r2SCAN+rVV10 run on vacuum-separated Hf0.5Zr0.5O2 (010) slab containing 2 cation planes and constructed from the antipolar orthorhombic structure (space group Pbca), clean slab, Hf and Zr on alternating planes, indexed to a 10.0 × 5.2 × 5.1 Å bulk cell (remark: not checked against measurements; the film left that phase as it relaxed, and what it became depends on the search) finished: excess stress per surface in the direction of the 5.06 Å cell edge (positive values tensile) = -1.55 N/m, surface excess stress per side of the slab, at right angles to the 5.06 Å cell axis (negative if compressive) = -3.51 N/m, absolute off-diagonal in-plane component of the excess stress tensor per face, with one axis along the 5.06 Å cell edge = 0.00 N/m
r2SCAN+rVV10 run on a free-standing (101) film of 8 cation layers cut from polar orthorhombic (Pca21) ZrO2, polar axis c, with 1 NH3 taken up on each face per 37 Å² cell (remark: not checked against measurements; includes the effect of the field from its faces' net charge; it may have no barrier to the lower form; only metastable) finished: excess stress per surface in the direction of the 5.06 Å cell edge (positive values tensile) = -2.89 N/m, surface excess stress per side of the slab, at right angles to the 5.06 Å cell axis (negative if compressive) = 1.91 N/m, absolute off-diagonal in-plane component of the excess stress tensor per face, with one axis along the 5.06 Å cell edge = 1.26 N/m